r2SCAN+rVV10//rev-vdW-DF2 run on Mo(PF)F(ads) on Mo(110) (remark: the same calculation in rev-vdW-DF2 missed its lab check) finished: formation energy taking Mo(s), HF(g), PH₃(g) and H₂(g) as the reference states = -3.42 eV
r2SCAN+rVV10//rev-vdW-DF2 run on Ru(dmbd)(CO) adsorbed on Ru(10-15), dmbd: 2,3-dimethylbutadiene (remark: the same calculation in rev-vdW-DF2 missed its lab check) finished: formation energy taking Ru(s), CH₄(g), H₂O(g) and H₂(g) as the reference states = 4.34 eV
r2SCAN run on amorphous InGaZnO₄ with one O atom replaced by Cl, O position with an original first shell of Ga at 1.86 Å, Zn at 1.97 Å and In at 2.21 Å, EC − EF = 0, w.r.t. ½Cl₂ and ½O₂ (remark: a learned potential made the glass; not checked against measurements; one site in one model; in a larger cell the conduction band may take its electrons; includes a lasting rearrangement of the glass) finished: charged-state formation energy (q = -1) = 3.48 eV